At the r2SCAN+rVV10 and r2SCAN level, Sn4Se3S (Pm) (remark: signs depend on the cell's orientation) shows an e<sub>11</sub> component of the piezoelectric stress tensor of -0.11 C m⁻², an e<sub>12</sub> component of the piezoelectric stress tensor of -0.05 C m⁻², an e<sub>13</sub> component of the piezoelectric stress tensor of 0.10 C m⁻², an e<sub>15</sub> component of the piezoelectric stress tensor of -0.02 C m⁻², an e<sub>24</sub> component of the piezoelectric stress tensor of 0.04 C m⁻² and an e<sub>26</sub> component of the piezoelectric stress tensor of -0.14 C m⁻².